| Crystal | Symmetry | Functional | Remark | Net magnetic moment [μB/atom] |
|---|---|---|---|---|
| Ta4Fe5Ge | P4/mmm | MS-B86bl | - | 0.4 |
| Pb7Fe7F34 | C2/m, no. 12 | GGA-PBEsol | not the ground state | 0.7 |
| NiPt2CoW2 | P4mm, no. 99 | r²SCAN | - | 0.4 |
| HfVO4 | C2/m | HSE | - | 0.2 |